[PBEsol] SiO₂(101) (α-cristobalite, 4.9 single silanols/nm²), band of the bend of OH bonded to Si (mixed with the Si-O stretch of OH bonded to Si; motion of the slab's own bonds; the lower in wavenumber of 2 such; 2 modes per cell) at the reacting site before the step Zn-O-H* + HfCl4 → Zn-O-HfCl3* + HCl (earlier: ZnMe2 binds at O-H and loses Me as CH4, then H2O replaces the grafted group's Me with OH, releasing CH4), 1.6 nm² cell (remark: not checked against measurements; rough, from few k-points): infrared intensity per cell, sum of the two in-plane polarizations = 220 km/mol
[rev-vdW-DF2 on r2SCAN+rVV10 geometries] amorphous HfAl2O5, one triplet O2 molecule, at one cell's bottleneck, in a ring of 6 Al, 1 Hf and 7 O atoms, centred 1.85 Å from the nearest atom of the undisturbed glass, closest contact O to O 2.13 Å (remark: not checked against measurements; a learned potential made the glass; bonds of the glass change; the search can miss sites where the gas takes an electron or reacts; for the intact gas, which may also react with the glass; the gas is partly an ion, which semilocal DFT favours; some of the gas's spin passes to the glass; one of the path's saddles is unconfirmed, so the barrier may be too low; a lower path may be missing): energy barrier for permeation from the gas phase to the highest saddle point on the most favourable path through the glass = 4.53 eV, diffusion energy barrier ΔE_diff (top of the easiest pathway through the glass, with the lowest-energy site as zero) = 2.89 eV
[rev-vdW-DF2] reaction Cu(Cp)* → Cu* + (Cp)* on Cu(111) (remark: this method missed its lab check): activation barrier relative to the adsorbed reactant = 0.52 eV
[harmonic transition-state theory on r2SCAN+rVV10//rev-vdW-DF2] reaction Ti(CH3)2(Cp)* → Ti(CH3)2* + (Cp)* on Si/Ti-terminated Ti5Si3(0001) (remark: the same calculation in rev-vdW-DF2 missed its lab check on barriers; run without spin, with rev-vdW-DF2's change with spin added; the program warned about an electronic state; the saddle has no imaginary mode on a rigid slab; the barrier may be far too high, as the path may not begin at the reactant's lowest pose; an earlier saddle may be higher): lg(k_fwd/s⁻¹) at 200 °C = 6.0, lg(k_fwd/s⁻¹) at 300 °C = 7.2, lg(k_fwd/s⁻¹) at 400 °C = 8.1, 300 °C reverse rate constant per site at unit coverages, log10(k/s⁻¹) = 7.2